DFT-HSE06 run on diamond cubic Si [Fd-3m], Bi on Si's site next to C on Si's site, in its lowest form at each charge (remark: a charge isn't stable at this strain) finished: change in formation energy at +2% biaxial strain in the (001) plane in the most favourable orientation (charge -1, Fermi level at the valence band top) = -108 meV